Computed values

Crystal & Space group & System & Theory & Result \\
\hline
MnB & I4_1/amd, #141 & (110) face & DFT-r2SCAN & surface energy 2.54 J/m² \\
Hg2VO3 & P-1, #2 & carriers: holes & HSE06 with spin-orbit coupling where it matters, at 300 K & density-of-states mass of the holes in HSE06 1.60 mₑ \\
CsCl-type VTc & - & - & DFT-r2SCAN & density 9.10 g/cm³; energy above competing phases -96 meV/atom; cohesive energy 5.92 eV/atom; states at Fermi level 0.32 per eV per atom \\
Be2B2O5 & Cmc2_1, #36 & temperature: 300 & Boltzmann equation in r2SCAN & mean lattice thermal conductivity in r2SCAN at 300 K 64.4 W/(m K); lattice thermal conductivity in its worst direction at 300 K by the Boltzmann equation in r2SCAN 44.22 W/(m K); ratio of the best direction's lattice thermal conductivity to the worst's at 300 K by the Boltzmann equation in r2SCAN 1.99; mean width of the phonons, as a share of their frequency, at 300 K by the Boltzmann equation in r2SCAN 0.40 %; share of the lattice thermal conductivity that is tunnelling between modes at 300 K by the Boltzmann equation in r2SCAN 1.00 % \\